DFT results

When monoclinic HfGeN2O (No. 9) is calculated with r2SCAN, the cell volume per atom is 17.0 A^3/atom. We ran PBEsol on tetragonal CrFe5Al2 (No. 139) and found that its average DOS within approximately ±0.2 eV of the Fermi level is 0.894 states/eV per atom, its spin polarization near the Fermi level is 40.03 %, its Hill-averaged shear modulus GH is 116.2 GPa, its E_Hill is 296.8 GPa, its elastic modulus C11 is 399.2 GPa and its elastic modulus C12 is 81.33 GPa. We ran MACE-MPA-0 (machine-learned potential) on orthorhombic LaNi4Ge (No. 65) and found that its formation energy is -0.46 eV atom⁻¹. When orthorhombic V2Al (No. 63) is calculated with LDA (remark: doubtful: it includes the strain energy of another functional's geometry), the formation energy is -0.13 eV atom⁻¹.